{"compound": "Ag4CaO3", "space_group": "P1", "method": "DFT (r2SCAN)", "remark": "the magnetic order is undecided", "maximum local magnetic moment [Bohr magnetons]": 0.17, "spontaneous magnetization [T]": 0.01, "abs((N_↑ − N_↓)/(N_↑ + N_↓)) at EF [%]": 44, "energy change from FM to the most stable non-FM ordering [meV per magnetic atom]": 4}
{"compound": "Pd3CoSe", "space_group": "P21", "method": "DFT (r2SCAN)", "maximum local magnetic moment [Bohr magnetons]": 1.88, "spontaneous magnetization [T]": 0.00, "abs((N_↑ − N_↓)/(N_↑ + N_↓)) at EF [%]": 0.00, "energy change from FM to the most stable non-FM ordering [meV per magnetic atom]": -23}